According to rev-vdW-DF2, the reaction CCHCHCCHC* → CHCHCCHC* + C* on Mo/Si-terminated tetragonal MoSi₂(110) (remark: the barrier may be too low, as DFT didn't follow the whole path) has a C-C distance in the transition state (breaking bond) of 2.24 Å, a magnitude of the transition state's imaginary frequency (rigid slab) of 220 cm-1, a net Bader charge on the adsorbate in the transition state of -4.45 e and a zero-point correction to the forward barrier of -0.08 eV.
At the rev-vdW-DF2 level, the CH₃N(C)CHCO* fragmentation step giving CH₃N(C)CH* + CO* on an Co(0001) slab shows a C-C distance in the transition state (breaking bond) of 1.63 Å, a magnitude of the transition state's imaginary frequency (rigid slab) of 229 cm-1, a net Bader charge on the adsorbate in the transition state of -0.85 e and a zero-point correction to the forward barrier of -0.07 eV.
At the rev-vdW-DF2 level, the reaction cyclo[C(CC)CCHCHCH]* → CCHCHCHCCC* on Al/Ru-terminated RuAl(110) shows a C-C distance in the transition state (breaking bond) of 2.06 Å, a magnitude of the transition state's imaginary frequency (rigid slab) of 236 cm-1, a net Bader charge on the adsorbate in the transition state of -1.92 e and a zero-point correction to the forward barrier of -0.13 eV.
At the rev-vdW-DF2 level, ring-opening reaction of cyclo[CCCHCHCHCH]* to adsorbed CCHCHCHCHC over Pt(111) shows a C-C distance in the transition state (breaking bond) of 1.89 Å, a magnitude of the transition state's imaginary frequency (rigid slab) of 243 cm-1, a net Bader charge on the adsorbate in the transition state of -0.20 e and a zero-point correction to the forward barrier of -0.10 eV.